DFT results

formula & case & theory & remark & result \\
\hline
the reaction Ru(CH2CHCHCH2)(PhEt)* → Ru(CH2CHCHCH2)* + PhEt* on Ru(10-15) precovered with 5.9 O per nm² & 1.69 nm² cell, PhEt: ethylbenzene & harmonic transition-state theory on optB88-vdW//rev-vdW-DF2 & the same calculation in rev-vdW-DF2 missed its lab check on clean surfaces' barriers; the layer rearranges into a higher form than its reference, and a lower one may exist; the search may have missed a lower arrangement of the layer; a lower path, on which other bonds change too, may exist; only an estimate, as no saddle converged; may be too fast, as any rise to the separated fragments isn't counted & log10 of the forward rate constant in s⁻¹ at 200 °C 8.5; log10 of the forward rate constant in s⁻¹ at 300 °C 9.2; log10 of the forward rate constant in s⁻¹ at 400 °C 9.7; log10(reaction probability per collision from the gas) at 300 °C, site blocking by the layer ignored 0.0 \\
gallium and vanadium co-doped HfO$_{2}$, monoclinic P21/c polymorph, 9.38% and 9.38% of cation sites respectively & fully relaxed, single Hf$_{26}$Ga$_{3}$V$_{3}$O$_{64}$ SQS & r²SCAN+rVV10 & - & effective number of nearest neighbors of Ga 5.0; average bond length of Ga 1.950 angstrom; effective number of nearest neighbors of Hf 6.4; average bond length of Hf 2.110 angstrom; effective number of nearest neighbors of V 4.4; average bond length of V 1.808 angstrom \\
amorphous indium zinc oxide with an atomic In:Zn ratio of 1:5 & Zn atom (bonded to 5 O; 3.89 Å from the defect) at an O vacancy holding one H (charge +1; as H on metal; the missing O was bonded to 4 Zn; nearest metals Zn at 1.9 Å, Zn at 2.0 Å, Zn at 2.2 Å, Zn at 2.3 Å and Zn at 2.7 Å) & DFT-r2SCAN & such values missed their lab check; a learned potential made the glass & ⁶⁷Zn NQCC (C_Q) 9.9 MHz; quadrupole asymmetry parameter η 0.68 \\
surface reaction CH$_{3}$OH_ads → CH$_{2}$OH_ads + H_ads on Mo(110) with 5.3 × 10¹⁴ cm⁻² of preadsorbed Cl & lateral cell area: 1.12 nm² & r²SCAN+rVV10//rev-vdW-DF2 & not checked against measurements; the layer rearranges into a higher form than its reference, and a lower one may exist & ΔE$_{rxn}$ (species adsorbed separately) 0.00 eV \\